stage-1 CsC8: calculated and measured properties

C44. In the lab it is 3.07 GPa (stage-1, 295 K, from TA phonon dispersion slope, inelastic neutron scattering). Calculations give 4.5 GPa with r2SCAN.